DFT results

NbLaCaBaO6 (Cm) was studied in SG4, where its electron effective mass m* equals 1.68 m_0.
Within DFT (PBEsol), LiBa4AuC2O10 (I-42m) is found to have an electron effective mass m* of 1.96 m_0.
Within DFT (PBEsol), Zn3Be2STe4 (R3m) is found to have an electron effective mass m* of 0.19 m_0.
Within DFT (PBEsol), MgZn2Se3 (P3m1) is found to have an electron effective mass m* of 0.11 m_0.
Within TASK, Hg3PbMg2Se3Te3 (Cm) is found to have an electron effective mass m* of 0.12 m_0.
Within DFT (r2SCAN), BaHfSiO5 (C2/c) is found to have an electron effective mass m* of 0.83 m_0.
InAuAt4 (I-4) was studied in DFT (r2SCAN), where its electron effective mass m* equals 0.20 m_0.
Within TASK, Ba2PbS3 (P-3m1) is found to have an electron effective mass m* of 0.52 m_0.
Within DFT (r2SCAN), In5Cl2Br3 (C2/m) is found to have an electron effective mass m* of 0.29 m_0.
SrCaSeTe (R3m) was studied in SCAN, where its electron effective mass m* equals 0.38 m_0.
Within HSE06+D3(BJ), ThMgIBr5 (Cm) is found to have an electron effective mass m* of 1.08 m_0.
Within DFT (r2SCAN), BeCa2O3 (Imm2) is found to have an electron effective mass m* of 1.00 m_0.
Within DFT (PBEsol), LiNaH4O2BrI (Pm) is found to have an electron effective mass m* of 0.35 m_0.
Within mBEEF, GaYSe2 (Pm) (remark: doubtful) is found to have an electron effective mass m* of 0.12 m_0.
Within MGGAC, YInLi2Se4 (P2/m) is found to have an electron effective mass m* of 0.45 m_0.
Within DFT (PBEsol), BeCsAs (P6_3/mmc) is found to have an electron effective mass m* of 0.28 m_0.